L10 NbIr by PBEsol (remark: not checked against measurements; the lattice has imaginary phonons at 295 K in one or more functionals) → Fermi surface area summed over both spins 53.6 Å⁻², mean Fermi velocity 7.36 ×10⁵ m/s, density of states at the Fermi level 0.783 states/(eV atom)
BN (F-43m), interstitial H, neutral, 1 unpaired electron, 1e20 defects/cm³ by r2SCAN + T-matrix and Boltzmann transport (remark: this method missed its lab check; leaves out scattering by the defect's spin or reorientation) → lattice thermal conductivity at 300 K (free paths limited by boundaries to 20 nm) 59.4 W/(m K), lattice thermal conductivity at 300 K (free paths limited by boundaries to 100 nm) 158 W/(m K), lattice thermal conductivity at 300 K (free paths limited by boundaries to 1000 nm) 331 W/(m K)